Task: estimate the r²SCAN result for fergusonite LaNbO4 (+2.4% biaxial (001) strain at constant perpendicular cell length).
Answer: static relative permittivity 19.0
Experiment gives unstrained LaNbO4 (C2/c) a static permittivity of 20 (ceramic, at microwave frequency).

Task: estimate the LAK result for C1 Ru1 Ta1 (space group P-62m).
Answer: average DOS within approximately ±0.2 eV of the Fermi level 0.494 states/eV per atom

Q: What does HSE12s give for Ag1 Ba1 Ga1 Pd1 (space group R3m)?
A: The elastic modulus C13 is 26.62 GPa, the elastic modulus C33 is 66.02 GPa, the elastic modulus C44 is 12.20 GPa, the isotropic Poisson ratio (VRH) is 0.338, the longitudinal wave velocity of the polycrystalline aggregate is 3.217 km/s and the transverse wave speed cT in a polycrystalline solid is 1.592 km/s.

Task: estimate the HSE result for CaLi2Zn2 (space group I4/mmm) (on the lattice of CaCu2Zn2).
Answer: frequency of the lowest Γ-point optical mode (negative values denote imaginary frequencies) 29.58 cm^-1

Q: What does RS-DDH give for Hf2 S1 Se5 Sn1 (space group P3m1) (uniaxially strained by +2.4% along [11-20])?
A: The calculated band gap is 1.04 eV.

Q: What does GGA-PBEsol give for As1 Au1 Li2 (space group P63/mmc)?
A: The bulk modulus K is 58 GPa.

Task: estimate the r²SCAN result for LiBaSrO6I (space group R3) (remark: doubtful).
Answer: formation energy from the elements -2.04 eV per atom

Q: What does LDA give for Bi1 Br1 Se1 (space group P63mc) (under biaxial strain of +1.5% in the (0001) plane)?
A: The calculated band gap is 1.07 eV.
When unstrained Bi1 Br1 Se1 (Pnma) is measured, the optical gap is 1.5 eV (light polarised E parallel to c).